DFT results

Within r²SCAN, SnIn$_3$Na$_3$O$_8$ (space group #166) is found to have a nearest-neighbour bond length d(Sn–O) of 2.08 angstrom, a nearest-neighbour bond length d(In–O) of 2.19 angstrom and a nearest-neighbour bond length d(Na–O) of 2.44 angstrom.